Compound, Symmetry, Case, Theory, Result
NbMoO5, Amm2, -, PBEsol, DOS near EF (about ±0.2 eV) 0.289 states/eV per atom; degree of spin polarisation around EF 14.54 %; largest local magnetic moment (spin contribution) 0.458 μB
Ba3HfTi2O9, Cm, -1.5% biaxial strain in the (001) plane, MACE-MPA-0 (machine-learned potential), strain energy 5.426 meV/atom; average of the two in-plane principal stresses (tension taken as positive) -4.340 GPa